crystal & symmetry & theory & enthalpy of formation [eV atom⁻¹] \\
\hline
Ta6CN5 & #155 & PET-OMat-S (machine-learned potential) & -1.1 \\